Formula, Space group, System, Theory, Remark, Result
Ta2NbCN2, Imm2, "(001) plane strained biaxially by +2%, remaining dimensions unchanged", PET-OMat-S (machine-learned potential), -, "energy relative to the unstrained cell 19.45 meV/atom; mean in-plane stress, positive in tension 12.44 GPa"
Ge2SiC, P-6m2, P = 0.5 GPa, LDA, -, lowest optical phonon at the zone centre (negative if imaginary) -210.7 cm⁻¹
V3GeN, Cmcm, at 7.5 GPa, r²SCAN, -, longest distance from Ge to its first shell of neighbours 2.531 Å; change in volume -3.346 %
strontium scandium tantalum oxide Sr2ScTaO6, P4/mmm, -, SevenNet-0 (machine-learned potential), -, lowest optical phonon at the zone centre (negative if imaginary) -69.42 cm⁻¹
monoclinic SrBiO3, -, +1.5% equibiaxial strain in (001), PBEsol, -, calculated band gap 0.3 eV
zinc tin oxide ZnSnO3, R32, geometry optimized from trigonal R32, rigid-ion Morse (force field), -, shear modulus (Hill average) 75.58 GPa; Young's modulus (Hill average) 195.9 GPa; elastic constant C11 268.7 GPa; elastic constant C12 112.8 GPa; elastic constant C13 97.59 GPa; elastic constant C33 285.7 GPa
magnesium zinc oxide Mg5ZnO6, Cmmm, P = 2.5 GPa, PET-OMat-S (machine-learned potential), -, volume 10 Å³ per atom
lithium copper fluoride Li3CuF6, Pna21, -, LDA+U, -, net moment 0.2 μB per atom
magnesium tin nitride MgSnN2, P3m1, -, MACE-MPA-0 (machine-learned potential), -, shear modulus (Hill average) 53.38 GPa; Young's modulus (Hill average) 138.9 GPa; elastic constant C11 201.4 GPa; elastic constant C12 98.30 GPa; elastic constant C13 68.05 GPa; elastic constant C33 181.7 GPa
Ge4TiSnO8, P2/m, -, PBEsol, doubtful, mean electron mass 1.23 electron masses
Nb-W-Ir compound NbWIr6, P-6m2, +1% [0001] uniaxial strain, PBEsol, -, volume 15 Å³ per atom
zirconium platinum silicide ZrPtSi, F-43m, -, PET-OMat-S+D3(BJ) (machine-learned potential), without LO-TO splitting, top optical phonon 270 cm⁻¹
Ga2TeSe, R3m, -2.4% equibiaxial strain in (0001), r2SCAN+D3(BJ), -, "energy relative to the unstrained cell 11.29 meV/atom; mean in-plane stress, positive in tension -2.773 GPa"
yttrium scandium gallium nitride Y2ScGaN4, R3m, -, PET-OMat-S+D3(BJ) (machine-learned potential), -, bulk modulus 177 GPa
ZrSe2, Fm-3m, -, PBE+D3(BJ), -, volume 23 Å³ per atom
yttrium silver oxide YAgO2, P-6m2, P3m1 starting geometry, MACE-MPA-0 (machine-learned potential), -, energy of formation -2.1 eV per atom